First-principles data

When ZrAuZnSn in Pmmm is calculated with DFT (LDA), the near-Fermi-level density of states (DOS, window half-width ≈ 0.2 eV) is 0.362 states/eV per atom and the mean Fermi velocity ⟨vF⟩ is 6.163 10⁵ m/s. We ran DFT-PBEsol on ZnRh2In in Fm-3m (remark: doubtful) and found that its mean Fermi velocity ⟨vF⟩ is 6.729 10⁵ m/s.